First-principles data

At the DFT (LDA) level, Ga2PdRhLa (100) (P4/nmm) (thickness t = 8.7 Å) shows a theoretical bandgap energy of 0.0 eV.
According to HSE06@PBE, KRbGeF6 (P3m1) has a theoretical bandgap energy of 8.5 eV.
According to DFT-PBEsol, In3Al3P2As3Sb (Pmm2) has a theoretical bandgap energy of 0.5 eV.
At the HSE12 level, AlSr3O (Pm-3m) shows a theoretical bandgap energy of 0.0 eV.